ordered Si0.5Ge0.5 [Pmm2] by PET-OMat-S (machine-learned potential) → lowest Γ-point phonon frequency excluding acoustic modes (imaginary reported as negative) 96.79 cm-1
ordered In0.5Ga0.5As [P3m1], (11-20) biaxial strain, ε = +1.5% by PBEsol → lowest Γ-point phonon frequency excluding acoustic modes (imaginary reported as negative) 45.47 cm-1
Si5C3 [P-43m], +3% biaxial strain in the (001) plane, other dimensions held by PET-OMat-S (machine-learned potential) → lowest Γ-point phonon frequency excluding acoustic modes (imaginary reported as negative) 252.1 cm-1
LiAgS2 [Pnnm] by PBEsol → lowest Γ-point phonon frequency excluding acoustic modes (imaginary reported as negative) 46.39 cm-1
SrPbHf2O6 [P4/mmm] by SevenNet-0+D3(BJ) (machine-learned potential) → lowest Γ-point phonon frequency excluding acoustic modes (imaginary reported as negative) -95.39 cm-1
hexagonal diamond Si [P63/mmc] by modified Tersoff (force field) → lowest Γ-point phonon frequency excluding acoustic modes (imaginary reported as negative) 184.1 cm-1
TiSnSi2O8 [P-4m2] by LDA → lowest Γ-point phonon frequency excluding acoustic modes (imaginary reported as negative) -118.8 cm-1
Na3As [Fm-3m] by r2SCAN → lowest Γ-point phonon frequency excluding acoustic modes (imaginary reported as negative) 95.79 cm-1
NaMoSO [R3m] by PET-OMAD-S (machine-learned potential) → lowest Γ-point phonon frequency excluding acoustic modes (imaginary reported as negative) 165.4 cm-1
ordered Mo0.5W0.5S2 [P-6m2], (0001) biaxial strain, ε = +2% by optB88-vdW → lowest Γ-point phonon frequency excluding acoustic modes (imaginary reported as negative) 28.30 cm-1
TaNb4CN4 [Amm2] by PET-OMAD-S (machine-learned potential) → lowest Γ-point phonon frequency excluding acoustic modes (imaginary reported as negative) 98.01 cm-1
B1 InN, ε_[001] = -0.75%, uniaxial by MACE-MPA-0 (machine-learned potential) → lowest Γ-point phonon frequency excluding acoustic modes (imaginary reported as negative) 200.0 cm-1
wurtzite CdTe, (0001) biaxial strain, ε = -1% by PBE → lowest Γ-point phonon frequency excluding acoustic modes (imaginary reported as negative) 23.87 cm-1
ordered CdSe0.5Te0.5 [P-4m2], (001) biaxial strain, ε = +2% by PBEsol → lowest Γ-point phonon frequency excluding acoustic modes (imaginary reported as negative) 40.77 cm-1
TaGa3 [I4/mmm], +2% biaxial strain in the (001) plane, other dimensions held by PET-OMAD-S (machine-learned potential) → lowest Γ-point phonon frequency excluding acoustic modes (imaginary reported as negative) 73.83 cm-1
ScLa2InO6 [R3] by MACE-MPA-0 (machine-learned potential) → lowest Γ-point phonon frequency excluding acoustic modes (imaginary reported as negative) 104.2 cm-1